Computed values

1. Chevrel-phase BiMo$_6$Se$_8$, neutral Mo vacancy, 30-atom cell: HSE12 electronic DOS in a window of about ±0.4 eV centered on the Fermi energy 0.158 states/eV per atom
2. CoAg2Al2 (I4mm): DFT (PBEsol) transverse wave speed c$_T$ in a polycrystalline solid 2.242 km/s, Debye characteristic temperature from elastic data 308.8 K
3. InCd$_4$Rh$_6$Mn (Amm2, orthorhombic): DFT (PBEsol) electronic DOS in a window of about ±0.4 eV centered on the Fermi energy 0.740 states/eV per atom, spin polarization P close to the Fermi level 22.86 %, largest single-site spin moment (m$_{max}$) 3.462 μ_B, mixing energy relative to MnRh$_6$In$_5$ and MnRh$_6$Cd$_5$ in the Cmmm structure -9.021 meV/atom
4. SnAg$_3$Se$_3$ (R$\bar{3}$, rhombohedral), neutral Ag-on-Sn antisite defect, 28-atom cell, from the pure elements: HSE06 hybrid DFT (remark: doubtful: it includes the strain energy of another functional's geometry) energy of formation 0.6 eV
5. ScPtPdIn (F-43m): r²SCAN+SOC (remark: doubtful: it includes the strain energy of another functional's geometry) enthalpy of formation -1.0 eV per atom
6. IrNbTaTi (F$\bar{4}$3m, cubic), neutral Ti vacancy, 32-atom cell, from the pure elements: DFT (PBEsol) energy of formation 4.0 eV
7. PbPdTi (F$\bar{4}$3m, cubic), neutral Ti-on-Pd antisite defect, 24-atom cell, from the pure elements: PET-OMat-S+D3(BJ) (machine-learned potential) energy of formation 2.9 eV
8. InAl2Sb3 (C2), (100) surface, 6.7 Å film: HSE06 hybrid DFT ⟨d$_{NN}$⟩ 2.689 angstrom, film thickness measured between the outermost atomic centers 4.883 angstrom, shortest interatomic distance d$_{min}$ 2.637 angstrom
9. TlSc$_3$B (R$\bar{3}$m, rhombohedral), Se substitutional on B, 1 in 7: r2SCAN meta-GGA substitution energy E$_{sub}$ -2.7 eV
10. NaBiHf2O6 (R3), neutral Na-on-Hf antisite (site 2 of 2), 40-atom cell, from the pure elements: r2SCAN meta-GGA (remark: doubtful: two programs disagree under PBEsol) energy of formation 10.6 eV
11. Ca3VN3 (Cmcm), Cd substituting for V, 1 in 4: HSE06 hybrid DFT computed largest spacing between adjacent energy levels near the Fermi level 0.754 eV, computed E$_{gap}$ (HOMO-LUMO) 0.754 eV, M$_{tot}$ per cell 1 μ_B, largest single-site spin moment (m$_{max}$) 0.437 μ_B
12. tetragonal zircon BVO (I4$_1$/amd, tetragonal), As substitutional on vanadium, 1 in 6: DFT (PBEsol) substitution energy E$_{sub}$ 3.9 eV